At the r2SCAN meta-GGA level, Ba5Ru2O9Br2 (P63/mmc) (at 300 K) shows a cubic forces at classical thermal displacements percent of harmonic of 17, a four phonon percent of heat carrying phonons scattering of 13 and a tunnelling percent of conductivity of 14.
According to r2SCAN meta-GGA, Aurivillius-phase SrBi2Ta2O9 (Cmc21) (at 300 K) has a cubic forces at classical thermal displacements percent of harmonic of 15, a four phonon percent of heat carrying phonons scattering of 14 and a tunnelling percent of conductivity of 43.